Calculated properties

B3LYP-D4/C-PCM with no outer waters run on [Ru(C6H5O7)(H2O)3] dissolved in water, octahedral, doublet, ligand bound by 1 alcohol O and 2 carboxyl O, protonated at carboxyl O; ligand, in any protonation state: citrate finished: bond length from Ru to the ligand's alcohol O = 1.909 Å, shortest Ru–O bond distance to the ligand's carboxyl O = 2.020 Å, longest bond distance between Ru and a carboxyl O of the ligand = 2.032 Å, shortest ruthenium–water bond length = 2.117 Å, d_max(Ru–OH2) = 2.137 Å